Simulation summary

r2SCAN+rVV10 gives the reaction [C2H6N]* + Ru(tmm)(CO)3 → [C2H6N]Ru(tmm)(CO)2* + CO (Ru(tmm)(CO)3 = tricarbonyl(trimethylenemethane)ruthenium) at a full inhibitor layer of (dimethylamino)trimethylsilane (bound by SiMe3(NMe2) → SiC3H9* + C2H6N*; 0.7 per nm²) on amorphous SiO2 dried to 1.4 free OH per nm², with strained Si atoms exposed (1.45 nm² supercell) (remark: an unconfirmed saddle; one patch of a glass that a learned potential made; the slab has a lower form) a Ru–N distance between the reacting atoms in the transition state of 4.25 angstrom and a Ru–C distance between the reacting atoms in the transition state of 2.93 angstrom.